## amorphous HfO2 with 6.7 OH per 100 Å² of surface, reaction GaCl3 → GaCl2* + Cl* at a full inhibitor layer of (dimethylamino)trimethylsilane (bound by SiMe3(NMe2) + H* → SiC3H9* + C2H7N; 2.5 per nm²), less one molecule per cell,, slab cell with a surface area of 1.19 nm²
ωB97M-V//r2SCAN+rVV10 results
remark: not checked against measurements; from a constrained structure, not a true saddle; one patch of a glass that a learned potential made
transition-state level, with the zero of energy at the separated reactants: -1.99 eV
ΔE‡ shift of the TS level by the inhibitor (inhibited − uninhibited, best site on each): -0.27 eV